Calculated properties

## In5Ga3Te2Se6 (P1, no. 1), lead replacing indium (Pb_In) (site 1 of 5), site fraction 1/10
optPBE-vdW results
theoretical energy separation between the highest filled and lowest empty states: 0.000 eV

## ordered TiGe0.5Si1.5 (1 1 0) (Pmm2, no. 25), 9.0 Å slab
rev-vdW-DF2 results
remark: doubtful: it includes the strain energy of another functional's geometry
surface formation energy: 1.63 J/m^2

## BeCdGe2P4 (I-4, no. 82), gallium replacing germanium (Ga_Ge) (site 1 of 2), site fraction 1/10
r²SCAN results
lattice parameter along the a axis: 5.442 Å
unit-cell edge length c: 10.74 Å
average distance from the dopant site to its 4 nearest neighbors: 2.375 Å
relative change in mean atomic volume: -0.034 %

## Pt3S2Se4, tellurium replacing selenium (Te_Se) (site 1 of 2) in a sheet, site fraction 1/12
PET-OMat-S (machine-learned potential) results
substitution energy: 0.11 eV

## h-BN, lead replacing boron (Pb_B), site fraction 1/24
PBEsol0 results
theoretical max. energy gap near EF: 3.777 eV
theoretical energy separation between the highest filled and lowest empty states: 0.000 eV
total magnetic moment per cell: 1 μB
highest spin moment of any atom: 0.210 μB
lab value: undoped BN (hexagonal, P63/mmc): band gap 6.4 eV (approximate)

## NbW2 (0001) (P-3m1, no. 164), 11.0 Å slab
r2SCAN+SOC results
theoretical electronic band gap: 0.00 eV

## ordered Ga0.4Al0.6 (R-3m, no. 166), neutral vacancy on the aluminum sublattice (V_Al) (next to 9 Al and 3 Ga), simulation box of 65 atoms
LDA results
density of states N(E) averaged over approximately EF ± 0.4 eV: 0.380 states/eV per atom

## FeRhNi2 (I4/mmm, no. 139)
PBEsol results
remark: without LO-TO splitting
highest phonon wavenumber at q = 0 (without LO–TO splitting): 264 1/cm

## CsLu2Br7 (Cmmm)
PBEsol results
remark: doubtful: two programs disagree under PBEsol
directional harmonic mean hole mass ⟨1/mh*⟩⁻¹: 1.709 m0

## Hf6PdAs2 (P31m, no. 157), yttrium replacing hafnium (Y_Hf) (4-fold site), site fraction 1/18
r²SCAN results
lattice parameter along the a axis: 7.542 Å
unit-cell edge length c: 3.587 Å
average distance from the dopant site to its 4 nearest neighbors: 2.788 Å
relative change in mean atomic volume: 1.383 %

## CoTeI (C2/m, no. 12), nanosheet, 3 monolayers
r2SCAN+rVV10 results
conduction band minimum below the vacuum level: 4.37 eV

## W2Mo3S5Se5 (Cm, no. 8), nanosheet, 2 monolayers
r2SCAN+rVV10 results
remark: doubtful
ionization potential: 5.57 eV

## D019 WCo3, bismuth replacing cobalt (Bi_Co), site fraction 1/18
PBEsol+DMFT results
largest long-lived d-shell local moment in the paramagnetic state: 0.283 μB
largest instantaneous d-shell magnetic moment: 1.485 μB

## HfIrGe (1 0 0) (Pnma, no. 62), 6.5 Å slab
HSEsol results
density of states N(E) averaged over approximately EF ± 0.2 eV: 0.319 states/eV per atom

## Ta3Te4 (0001) (P6_3/m, no. 176), 8.9 Å slab
PBEsol results
theoretical electronic band gap: 0.00 eV

## Mo5Ir4Ni (P4/mmm, no. 123)
r²SCAN results
theoretical electronic band gap: 0.00 eV

## Ta11Nb (C2/m, no. 12), neutral vacancy on the tantalum sublattice (V_Ta) (site 3 of 5), simulation box of 36 atoms
LDA results
density of states N(E) averaged over approximately EF ± 0.4 eV: 1.294 states/eV per atom

## Ti5Se4 (I4/m, no. 87), strontium replacing titanium (Sr_Ti) (12-fold site), site fraction 1/15
PBEsol results
substitution energy: 3.80 eV

## Nb5Si3 (Fmmm, no. 69), antimony replacing silicon (Sb_Si) (site 3 of 3), site fraction 1/12
PBEsol results
density of states N(E) averaged over approximately EF ± 0.4 eV: 0.471 states/eV per atom

## In2Al6AsSb7 (P3m1, no. 156), lead replacing indium (Pb_In) (next to 3 As and 1 Sb), site fraction 1/6
v2-sregTM results
remark: doubtful: the moment doesn't fit the electron count, so bands are partly filled on this k-mesh
total magnetic moment per cell: 0.684 μB
highest spin moment of any atom: 0.021 μB

## MgCdTa2Cu8 (P-4m2)
r²SCAN results
ρ_calc: 10.22 g cm⁻³
mean nearest-neighbour distance: 2.555 Å
mean interatomic distance between magnesium and its 16 nearest neighbouring atoms: 2.877 Å
mean interatomic distance between cadmium and its 16 nearest neighbouring atoms: 2.901 Å

## H3Sn2PCO3Cl2 (P-1)
vdW-DF results
theoretical max. energy gap near EF: 3.511 eV
theoretical energy separation between the highest filled and lowest empty states: 3.511 eV

## Ir2Rh3Ni2 (P-1, no. 2)
HSE06 results
density of states N(E) averaged over approximately EF ± 0.4 eV: 0.934 states/eV per atom

## MgLaPd2Ge2, film with its surfaces parallel to the (10-10) planes, thickness ≈ 8 Å, indices referred to the ordered cell, Ni substituted for the outermost Pd
PBEsol results
mean nearest-neighbour distance: 2.503 Å
height difference Δz between the highest and lowest atoms: 6.022 Å
distance from a substituent to the closest unsubstituted atom of the slab: 2.257 Å

## SrNi2Si (1 0 0) (Pmmn, no. 59), 6.0 Å slab
HSE06 results
electron work function: 3.25 eV

## Li2HfBr6 (P-31m, no. 162)
SevenNet-0+D3(BJ) (machine-learned potential) results
heat of formation: -1.74 eV/atom

## Ti3SiC (Pnma, no. 62)
r²SCAN results
volume: 13.4 Å3/atom

## Sn3Si2 (Imma)
r²SCAN results
lattice parameter along the a axis: 4.274 Å
lattice parameter b: 4.330 Å
unit-cell edge length c: 30.86 Å

## ScPd4As2 (0 0 1) (P4_2/mnm, no. 136), 6.0 Å slab
HSE06 results
density of states N(E) averaged over approximately EF ± 0.2 eV: 0.331 states/eV per atom

## SrLaRu2Ge2 (P4mm, no. 99), neutral vacancy on the ruthenium sublattice (V_Ru), simulation box of 24 atoms
LDA results
density of states N(E) averaged over approximately EF ± 0.4 eV: 0.701 states/eV per atom

## VTe2 (P-3m1, no. 164), tin replacing vanadium (Sn_V), site fraction 1/9
r2SCAN+rVV10 results
remark: doubtful: it includes the strain energy of another functional's geometry
substitution energy: 0.85 eV

## Co2PdPtNi5 (Cm, no. 8)
PBEsol results
bulk elastic modulus: 231 GPa